DFT results

[DFT-r2SCAN] an extra Na atom in amorphous Ta2N, relaxed from the largest voids, mean over sites (remark: a learned potential made the glass): QTAIM charge of Na at the equilibrium position = 0.78 e, VB(Na), relaxed site = 6.7 Å^3, local moment on the Na atom at its resting site = 0.0 Bohr magnetons, d_min(Na–X) at rest, X = any neighbouring atom = 2.17 Å
[DFT-r2SCAN] SiC in F4̄3m, No. 216, interstitial Na at the extrinsic stacking fault on (111), charge state +1: Bader charge of Na at the lowest-energy site in or adjacent to the fault = 0.75 e, dNN for Na on the lowest-energy site in or beside the fault = 2.088 Å, Q_Bader(Na), far from the fault = 0.73 e, Na nearest-neighbour distance far from the fault plane = 1.987 Å